Computed values

Formula & System & Functional & Remark & Trap energy above the valence band of 1L WS$_2$, +1/-1 transition [eV] & Transition level below conduction band of monolayer WS2 (+1/-1) [eV] & +1/-1 trap level above the valence band edge of amorphous HfO$_2$ [eV] & (+1/-1) charge transition level below the CBM of amorphous HfO$_2$ [eV] \\
\hline
an O dangling bond (backed by three Hf) near the interface of amorphous HfO2 on monolayer WS2 & 1.5 Å into the amorphous HfO2 from interface 2 & HSE06+D3(BJ) & one site in one model; the defect moves or rebonds away from this site; this method missed its lab check & 0.15 & 1.91 & 1.49 & 4.06 \\